First-principles data

According to PBEsol, SmRuGe (P4/nmm) (lattice parameters set to SmFeGe values) has a mean distance to the nearest neighbour of 2.641 Å and a mean distance from the Ru site to its 4 nearest neighbours of 2.450 Å.
According to PBEsol, orthorhombic CoNiPtSi3 (Pmm2) (uniaxial [100] strain of -2.4%) has a volume of 13.4 Å³ per atom.
According to SOGGA, Ni3AuC (Pm-3m) has a density of states within about 0.2 eV of the Fermi level of 0.953 states/eV per atom, a spin polarisation near the Fermi level of 2.17 %, a shear modulus (Hill average) of 68.92 GPa, a Young's modulus (Hill average) of 188.8 GPa, an elastic constant C11 of 388.5 GPa and an elastic constant C12 of 168.5 GPa.
According to HSE06, Sc4PtPd2Zn (R-3m) has a theoretical band gap of 0.00 eV.